Computed values

C10H10Cl2Cr2N2O6 (space group P21/c) | DFT-HSE06 | calculated minimum direct band gap 3.94 eV | bandgap calculated with spin–orbit coupling (SOC) 3.89 eV